Calculated properties

According to DFT (PBE), vanadium at the Cr position in a sheet of GeCrTe3 (16.7% V) has an IP of 4.97 eV.

At the DFT (PBEsol) level, the (100) surface of SnSi2Ge3 in Pmn21 (6.1 Å film, hydrogen-capped) shows an IP of 4.71 eV.